Simulation summary

ilmenite-type cadmium metagermanate, at 600 K by r2SCAN meta-GGA -> lattice contribution to the thermal conductivity parallel to a 4.7 W/m-K, lattice thermal conductivity along the b axis 4.7 W/m-K, LTC along the c-axis 3.5 W/m-K
monoclinic Ca₅N₂Se₂ (space group C2/m, no. 12), at 300 K by r2SCAN meta-GGA -> lattice contribution to the thermal conductivity parallel to a 2.1 W/m-K, lattice thermal conductivity along the b axis 2.2 W/m-K, LTC along the c-axis 2.0 W/m-K
orthorhombic Y₃NbO₇ (space group C222₁, no. 20), at 300 K by r2SCAN meta-GGA -> lattice thermal conductivity 2.3 W/m-K, phonon thermal conductivity of the isotopically pure crystal 2.3 W/m-K, phonon thermal conductivity for a grain size of 100 nm 1.9 W/m-K, lattice thermal diffusivity α_L 0.92 mm²/s, ρc_v 2.46 MJ/(m³ K), heat-capacity-weighted anharmonic linewidth (% of frequency) 4.6
tetragonal CaCu₂O₄ (space group I4₁/a, no. 88), at 300 K by r2SCAN meta-GGA -> lattice contribution to the thermal conductivity parallel to a 15 W/m-K, lattice thermal conductivity along the b axis 15 W/m-K, LTC along the c-axis 20 W/m-K
triclinic tribarium tungstate (Ba₃WO₆) (space group P1̄, no. 2), at 300 K by r2SCAN meta-GGA -> lattice contribution to the thermal conductivity parallel to a 1.3 W/m-K, lattice thermal conductivity along the b axis 0.84 W/m-K, LTC along the c-axis 1.2 W/m-K
monoclinic Ca₅N₂S₂ (space group C2/m, no. 12), at 300 K by r2SCAN meta-GGA -> lattice contribution to the thermal conductivity parallel to a 4.0 W/m-K, lattice thermal conductivity along the b axis 4.6 W/m-K, LTC along the c-axis 3.5 W/m-K
BaPd(SeO3)2 (space group C2/c), at 300 K by r2SCAN meta-GGA -> lattice thermal conductivity 1.4 W/m-K, phonon thermal conductivity of the isotopically pure crystal 1.4 W/m-K, phonon thermal conductivity for a grain size of 100 nm 1.2 W/m-K, lattice thermal diffusivity α_L 0.74 mm²/s, ρc_v 1.87 MJ/(m³ K), heat-capacity-weighted anharmonic linewidth (% of frequency) 3.8
orthorhombic CaPtO₃ (space group Pnma, no. 62), at 300 K by r2SCAN meta-GGA -> lattice contribution to the thermal conductivity parallel to a 5.8 W/m-K, lattice thermal conductivity along the b axis 4.7 W/m-K, LTC along the c-axis 4.4 W/m-K
monoclinic Fr₂Ti₂O₅ (space group C2/m, no. 12), at 600 K by r2SCAN+U -> lattice thermal conductivity 1.5 W/m-K, phonon thermal conductivity of the isotopically pure crystal 1.5 W/m-K, phonon thermal conductivity for a grain size of 100 nm 1.4 W/m-K, lattice thermal diffusivity α_L 0.72 mm²/s, ρc_v 2.07 MJ/(m³ K), heat-capacity-weighted anharmonic linewidth (% of frequency) 6.2
monoclinic potassium dithioferrate (KFeS₂) (space group C2/c, no. 15), at 300 K by r2SCAN meta-GGA -> lattice thermal conductivity 1.4 W/m-K, phonon thermal conductivity of the isotopically pure crystal 1.4 W/m-K, phonon thermal conductivity for a grain size of 100 nm 1.3 W/m-K, lattice thermal diffusivity α_L 0.93 mm²/s, ρc_v 1.52 MJ/(m³ K), heat-capacity-weighted anharmonic linewidth (% of frequency) 4.1
monoclinic Ca₂WO₅ (space group C2, no. 5), at 600 K by r2SCAN meta-GGA -> lattice contribution to the thermal conductivity parallel to a 3.0 W/m-K, lattice thermal conductivity along the b axis 2.4 W/m-K, LTC along the c-axis 3.1 W/m-K
orthorhombic Sr₃In₂P₄ (space group Pnnm, no. 58), at 600 K by r2SCAN+rVV10 -> lattice thermal conductivity 1.5 W/m-K, phonon thermal conductivity of the isotopically pure crystal 1.5 W/m-K, phonon thermal conductivity for a grain size of 100 nm 1.1 W/m-K, lattice thermal diffusivity α_L 0.95 mm²/s, ρc_v 1.53 MJ/(m³ K), heat-capacity-weighted anharmonic linewidth (% of frequency) 3.6
tetragonal In₂TeS₂ (space group I4₁md, no. 109), at 300 K by r2SCAN+rVV10 -> lattice thermal conductivity 1.8 W/m-K, phonon thermal conductivity of the isotopically pure crystal 1.8 W/m-K, phonon thermal conductivity for a grain size of 100 nm 1.1 W/m-K, lattice thermal diffusivity α_L 1.4 mm²/s, ρc_v 1.24 MJ/(m³ K), heat-capacity-weighted anharmonic linewidth (% of frequency) 1.9
orthorhombic Li₂CdSiS₄ (space group Pmn2₁, no. 31), at 300 K by r2SCAN meta-GGA -> lattice thermal conductivity 5.1 W/m-K, phonon thermal conductivity of the isotopically pure crystal 5.2 W/m-K, phonon thermal conductivity for a grain size of 100 nm 2.3 W/m-K, lattice thermal diffusivity α_L 3.0 mm²/s, ρc_v 1.70 MJ/(m³ K), heat-capacity-weighted anharmonic linewidth (% of frequency) 1.5
B6P (space group R-3m), at 600 K by r2SCAN meta-GGA -> lattice thermal conductivity 69 W/m-K, phonon thermal conductivity of the isotopically pure crystal 73 W/m-K, phonon thermal conductivity for a grain size of 100 nm 31 W/m-K, lattice thermal diffusivity α_L 18 mm²/s, ρc_v 3.75 MJ/(m³ K), heat-capacity-weighted anharmonic linewidth (% of frequency) 0.42
rhombohedral BiNi₂ScO₆ (space group R3, no. 146), at 300 K by r2SCAN+U -> lattice contribution to the thermal conductivity parallel to a 11 W/m-K, lattice thermal conductivity along the b axis 11 W/m-K, LTC along the c-axis 11 W/m-K
monoclinic MgMnO(PO₄) (space group Cc, no. 9), at 600 K by r2SCAN+U -> lattice contribution to the thermal conductivity parallel to a 2.3 W/m-K, lattice thermal conductivity along the b axis 2.5 W/m-K, LTC along the c-axis 2.6 W/m-K
monoclinic MnCr₂Se₄ (space group C2/m, no. 12), at 300 K by r2SCAN meta-GGA -> lattice contribution to the thermal conductivity parallel to a 2.9 W/m-K, lattice thermal conductivity along the b axis 5.9 W/m-K, LTC along the c-axis 4.2 W/m-K
Ti2Pt2AlSb (space group I-42d), at 300 K by r2SCAN meta-GGA -> lattice contribution to the thermal conductivity parallel to a 16 W/m-K, lattice thermal conductivity along the b axis 16 W/m-K, LTC along the c-axis 15 W/m-K
orthorhombic BaAl₂Se₄ (space group Cccm, no. 66), at 600 K by r2SCAN+rVV10 -> lattice thermal conductivity 1.3 W/m-K, phonon thermal conductivity of the isotopically pure crystal 1.3 W/m-K, phonon thermal conductivity for a grain size of 100 nm 1.1 W/m-K, lattice thermal diffusivity α_L 0.94 mm²/s, ρc_v 1.42 MJ/(m³ K), heat-capacity-weighted anharmonic linewidth (% of frequency) 3.2
K2Sb4O11 (space group C2/m), at 300 K by r2SCAN meta-GGA -> lattice thermal conductivity 0.97 W/m-K, phonon thermal conductivity of the isotopically pure crystal 0.97 W/m-K, phonon thermal conductivity for a grain size of 100 nm 0.95 W/m-K, lattice thermal diffusivity α_L 0.48 mm²/s, ρc_v 2.00 MJ/(m³ K), heat-capacity-weighted anharmonic linewidth (% of frequency) 7.2
tetragonal ZnPtTeO₆ (space group P4₂nm, no. 102), at 600 K by r2SCAN meta-GGA -> lattice contribution to the thermal conductivity parallel to a 7.3 W/m-K, lattice thermal conductivity along the b axis 7.3 W/m-K, LTC along the c-axis 8.8 W/m-K
Li4P2S6 (space group P-3m1), at 300 K by r2SCAN meta-GGA -> lattice thermal conductivity 1.6 W/m-K, phonon thermal conductivity of the isotopically pure crystal 1.6 W/m-K, phonon thermal conductivity for a grain size of 100 nm 1.4 W/m-K, lattice thermal diffusivity α_L 0.81 mm²/s, ρc_v 2.00 MJ/(m³ K), heat-capacity-weighted anharmonic linewidth (% of frequency) 5.2
orthorhombic K₂PtAs₂ (space group Cmcm, no. 63), at 300 K by r2SCAN+rVV10 -> lattice thermal conductivity 0.66 W/m-K, phonon thermal conductivity of the isotopically pure crystal 0.66 W/m-K, phonon thermal conductivity for a grain size of 100 nm 0.52 W/m-K, lattice thermal diffusivity α_L 0.45 mm²/s, ρc_v 1.47 MJ/(m³ K), heat-capacity-weighted anharmonic linewidth (% of frequency) 7.7
rhombohedral LuBiO₂ (space group R3̄m, no. 166), at 300 K by r2SCAN meta-GGA (remark: metallic, and in good metals electrons carry most of the heat; the lattice part leaves out scattering by electrons, so may be too high) -> lattice thermal conductivity 7.2 W/m-K, phonon thermal conductivity of the isotopically pure crystal 7.2 W/m-K, phonon thermal conductivity for a grain size of 100 nm 5.6 W/m-K, lattice thermal diffusivity α_L 3.5 mm²/s, ρc_v 2.06 MJ/(m³ K), heat-capacity-weighted anharmonic linewidth (% of frequency) 2.3
tetragonal Ba₂Cu₃O₄F₂ (space group I4/mmm, no. 139), at 300 K by r2SCAN meta-GGA -> lattice thermal conductivity 2.1 W/m-K, phonon thermal conductivity of the isotopically pure crystal 2.1 W/m-K, phonon thermal conductivity for a grain size of 100 nm 2.0 W/m-K, lattice thermal diffusivity α_L 0.87 mm²/s, ρc_v 2.44 MJ/(m³ K), heat-capacity-weighted anharmonic linewidth (% of frequency) 6.3
monoclinic BaCa₄Te₅ (space group C2/m, no. 12), at 600 K by r2SCAN+rVV10 -> lattice contribution to the thermal conductivity parallel to a 1.9 W/m-K, lattice thermal conductivity along the b axis 2.2 W/m-K, LTC along the c-axis 1.9 W/m-K
CrGeSe3 (space group R-3), at 300 K by r2SCAN+rVV10 -> lattice thermal conductivity 14 W/m-K, phonon thermal conductivity of the isotopically pure crystal 14 W/m-K, phonon thermal conductivity for a grain size of 100 nm 5.9 W/m-K, lattice thermal diffusivity α_L 7.9 mm²/s, ρc_v 1.72 MJ/(m³ K), heat-capacity-weighted anharmonic linewidth (% of frequency) 0.67
Ba3Fe2RhO9 (space group P63mc), at 600 K by r2SCAN+U -> lattice contribution to the thermal conductivity parallel to a 1.8 W/m-K, lattice thermal conductivity along the b axis 1.8 W/m-K, LTC along the c-axis 1.6 W/m-K
orthorhombic dibarium silicide (Ba₂Si) (space group Pnma, no. 62), at 600 K by r2SCAN meta-GGA -> lattice thermal conductivity 0.56 W/m-K, phonon thermal conductivity of the isotopically pure crystal 0.57 W/m-K, phonon thermal conductivity for a grain size of 100 nm 0.50 W/m-K, lattice thermal diffusivity α_L 0.53 mm²/s, ρc_v 1.07 MJ/(m³ K), heat-capacity-weighted anharmonic linewidth (% of frequency) 5.9
monoclinic Ba₂Cu₂HfS₅ (space group C2/m, no. 12), at 300 K by r2SCAN meta-GGA -> lattice thermal conductivity 2.0 W/m-K, phonon thermal conductivity of the isotopically pure crystal 2.0 W/m-K, phonon thermal conductivity for a grain size of 100 nm 1.6 W/m-K, lattice thermal diffusivity α_L 1.2 mm²/s, ρc_v 1.74 MJ/(m³ K), heat-capacity-weighted anharmonic linewidth (% of frequency) 4.3
tetragonal MnTaWO₆ (space group P4₂nm, no. 102), at 600 K by r2SCAN+U -> lattice contribution to the thermal conductivity parallel to a 3.6 W/m-K, lattice thermal conductivity along the b axis 3.6 W/m-K, LTC along the c-axis 3.0 W/m-K